With PBEsol, we obtain for TaWAs$_2$ in Pmn2$_1$, No. 31 an atomic volume of 16.7 A^3/atom.
Calculations on BaSr$_2$Mg$_2$As$_4$ in C2/m, No. 12 with r²SCAN yield a mixing enthalpy with respect to C2/m Ba$_3$Mg$_2$As$_4$ and C2/m Sr$_3$Mg$_2$As$_4$ of 21.84 meV per atom.
With vdW-DF2, we obtain for the α-PbCl2-type MnF$_2$(0 0 1) surface (d$_{slab}$ = 6.9 Å) (remark: not the ground state; doubtful: it includes the strain energy of another functional's geometry) a surface energy of 0.26 J m-2.
With mBEEF, we obtain for a neutral nitrogen vacancy in NbMo$_3$C$_2$N$_2$ in P$\bar{6}$m2, No. 187 (32 atoms per supercell) a near-Fermi-level density of states (DOS, window half-width ≈ 0.4 eV) of 0.309 states/eV per atom.
Calculations on TaW$_2$Mo$_3$ in P4/mmm, No. 123 with r²SCAN yield a near-Fermi-level density of states (DOS, window half-width ≈ 0.4 eV) of 0.463 states/eV per atom.
Calculations on calcium replacing tantalum in TaAs in I4$_1$md, No. 109 (1-in-18 replacement) with optPBE-vdW yield a substitution energy of 0.67 eV.
With HSE06+D3(BJ), we obtain for CdHg3O4 in Pm a median energy of optical excitations of 6.120 eV.
Calculations on MgCuS$_2$ in P3m1, No. 156 with MGGAC yield a near-Fermi-level density of states (DOS, window half-width ≈ 0.2 eV) of 0.653 states/eV per atom and a mean magnitude of the group velocity on the Fermi surface of 2.834 10⁵ m/s.
With PET-OMat-S (machine-learned potential), we obtain for CuAgCr$_2$Sn$_2$Se$_8$ in Imm2, No. 44 a K$_0$ of 60 GPa.
Calculations on the (11-20) surface of Pd8AuSn6 in R-3 (7.8 Å film) with HSE06 (remark: doubtful: it includes the strain energy of another functional's geometry) yield a surface energy of 1.12 J m-2.
Calculations on Zn2In2S5 in R3m with PBEsol+D3(BJ) yield an E$_f$ of -0.70 eV/atom.
With AM05, we obtain for the (101) surface of scheelite-type YVO4 in I41/a (4.6 Å film) (remark: doubtful: it includes the strain energy of another functional's geometry) a surface energy of 0.65 J m-2.
With r2SCAN+D3(BJ), we obtain for the (101) surface of CaCu4Zn4 in I4/m (7.6 Å film) a surface energy of 1.50 J m-2.
With r²SCAN, we obtain for the Zr$_3$As$_2$(1 0 0) surface in Pnma, No. 62 (d$_{slab}$ = 10.5 Å) a surface energy of 1.59 J m-2.
Calculations on neutral antisite platinum on the copper sublattice (site 2 of 3) in PtCu$_6$ in R$\bar{3}$m, No. 166 (Cu-rich limit, 28-atom supercell) with PBEsol yield an E$_f$ of 0.30 eV.
Calculations on silicon replacing aluminum (site 4 of 4) in Ta$_2$NbAl$_9$ in I4/mmm, No. 139 (1-in-36 replacement) with SevenNet-l3i5 (machine-learned potential) yield a substitution energy of 0.06 eV.